rev-vdW-DF2 run on atomic Si adsorbate on the Ru(10-11) slab, 1.5 Si atoms/nm², most stable site finished: lowest of the three Si normal-mode frequencies in a rigid host = 262 cm⁻¹, frequency ν of the second stiffest of the three localized Si modes with the host held fixed = 272 cm⁻¹, largest of the three silicon vibration frequencies in the rigid-lattice approximation = 292 cm⁻¹